First-principles data

Formula & Space group & System & Functional & Remark & Result & experiment \\
\hline
RuTa6W5 & Immm, #71 & neutral tungsten-site vacancy (V_W) (site 1 of 3), vs. pure elements, 24 atoms/cell & PET-OMat-S (machine-learned potential) & - & E_f 2.73 eV & - \\
Ga4Ge4STe3 & Pm, #6 & - & HSE06+D3(BJ) & doubtful: it includes the strain energy of another functional's geometry & ΔE_mix vs. R-3m GaGeTe and R-3m GaGeS 9.898 meV per atom & - \\
Ga2NAs & R3m & (11-20) surface, 5.4 Å film & r2SCAN+rVV10 & - & ionisation energy 5.16 eV & - \\
GaNTi3 & P4/mbm, #127 & - & PET-OMat-S (machine-learned potential) & - & lowest zone-centre optic mode frequency (negative when imaginary) 62.04 cm^-1 & - \\
tetragonal AgInS2 & - & gallium replacing indium (Ga_In), on 1 of 10 sublattice sites & r²SCAN & - & theoretical widest DOS gap near the Fermi level EF 0.882 eV; theoretical occupied-unoccupied gap 0.882 eV & undoped AgInS2 (chalcopyrite, I-42d): band gap = 1.87 eV (300 K) \\
Cu2GeHgS3Se & Cm, #8 & iodine replacing selenium (I_Se), on 1 of 4 sublattice sites & GAM & - & theoretical widest DOS gap near the Fermi level EF 0.220 eV; theoretical occupied-unoccupied gap 0.000 eV & - \\
K2O4PTl & Imm2, #44 & - & r²SCAN & doubtful & electron effective mass m* 1.13 m_e & - \\
PuTe2(001) slab & P4/nmm, #129 & 8.7 Å slab & HSE & - & magnetization M 1.66 Bohr magnetons per atom & - \\
CdHgZnTe3 & P3m1 & - & Stillinger-Weber (force field) & - & cell volume per atom 31.9 Å^3/atom & - \\
L12 FePt3 & Pm-3m & Zr substituting for Fe, 1 in 8 & GGA-PBEsol & not the ground state & density of states within about 0.4 eV of the Fermi energy 1.038 states/eV per atom; spin polarization P close to the Fermi level -36.86 %; total spin magnetic moment of the cell 30.38 μ_B; largest local magnetic moment (spin contribution) 3.329 μ_B & - \\
Zr5TaSi4 & P4/m & neutral Si vacancy, 30-atom cell, from the pure elements & MACE-MPA-0 (machine-learned potential) & - & E_f 3.35 eV & - \\
Cl6MgV2 & C2/m, #12 & - & r2SCAN+D3(BJ) & not the ground state & cell volume per atom 21.7 Å^3/atom & - \\
BaGePtSr(11-20) slab & R3m, #160 & 6.6 Å slab & r2SCAN+SOC & - & electron work function 2.73 eV & - \\
Au3Cu2 & I4/mmm, #139 & iron replacing copper (Fe_Cu), on 1 of 10 sublattice sites & HSE & doubtful: it includes the strain energy of another functional's geometry & substitutional energy 0.37 eV & - \\
GeN4Si2 & P21/m, #11 & tin replacing silicon (Sn_Si) (site 1 of 2), on 1 of 8 sublattice sites & DD-PBE0 & - & theoretical widest DOS gap near the Fermi level EF 5.186 eV; theoretical occupied-unoccupied gap 5.186 eV & - \\
CuInS2(11-20) slab & R3m, #160 & 7.8 Å slab & r²SCAN & - & electron affinity 4.38 eV & CuInS2 (chalcopyrite, I-42d): electron affinity = 4.04 eV \\
AlAu5 & P-62m, #189 & - & MACE-MPA-0 (machine-learned potential) & - & lowest zone-centre optic mode frequency (negative when imaginary) 45.01 cm^-1 & - \\
HfNiP & Pnma, #62 & yttrium replacing hafnium (Y_Hf), on 1 of 8 sublattice sites & HSE & - & substitutional energy 0.09 eV & - \\
SrLa2 & P-3m1 & (10-11) surface, 15.5 Å film & r²SCAN & - & electron work function 2.64 eV & - \\
C3HfSi2 & Imm2, #44 & lutetium replacing hafnium (Lu_Hf), on 1 of 9 sublattice sites & r2SCAN+rVV10 & - & substitutional energy 1.33 eV & - \\
C8NbSi7 & P-4m2, #115 & neutral silicon-site vacancy (V_Si) (site 3 of 3), 64 atoms/cell & GGA-PBEsol & - & density of states within about 0.4 eV of the Fermi energy 0.128 states/eV per atom & - \\
CaPt3Si & I4mm, #107 & - & r²SCAN & - & unit-cell parameter a 4.051 Å; lattice constant c 10.84 Å & - \\
hcp Fe & - & germanium substitutional (Ge_Fe), on 1 of 36 sublattice sites & GGA-PBEsol & doubtful: it relaxed to a cell whose proportions differ from the given one's by over 8% & density of states within about 0.4 eV of the Fermi energy 1.207 states/eV per atom; spin polarization P close to the Fermi level 0.96 %; total spin magnetic moment of the cell 3.799 μ_B; largest local magnetic moment (spin contribution) 1.027 μ_B & - \\
Co6Al5Ge & Cmmm & (010) surface, 18.0 Å film & r²SCAN & doubtful & electron work function 4.84 eV & - \\
Cu3K2O12Se4 & P-1, #2 & - & HSE & - & theoretical occupied-unoccupied gap 3.259 eV; largest local magnetic moment (spin contribution) 0.784 μ_B & - \\
B4CO4(110) slab & I-4, #82 & 4.0 Å slab & r²SCAN & - & E_surf 0.46 J/m^2 & - \\
In2Nb3Rh4V & Amm2, #38 & - & PET-MAD-S 1.6 (machine-learned potential) & - & cell volume per atom 16.4 Å^3/atom & - \\
Heusler Co2FeGe & Fm-3m, #225 & - & OFR2 & doubtful & spin polarization P close to the Fermi level -60.61 % & - \\
AgBaGaGe2(100) slab & I-4m2, #119 & 4.6 Å slab & DFT-LDA & - & density of states within about 0.2 eV of the Fermi energy 0.520 states/eV per atom & - \\
F2MoO8P2W & P-1, #2 & - & r²SCAN & - & magnetization M 0.07 Bohr magnetons per atom & - \\
B4Ir3Rh3Sc2 & P2/m, #10 & platinum replacing rhodium (Pt_Rh) (site 1 of 3), on 1 of 6 sublattice sites & GGA-PBEsol & - & density of states within about 0.4 eV of the Fermi energy 0.404 states/eV per atom & - \\
Sr6InAl & I4/mmm & - & PET-OMat-S (machine-learned potential) & - & lowest zone-centre optic mode frequency (negative when imaginary) 35.06 cm^-1 & - \\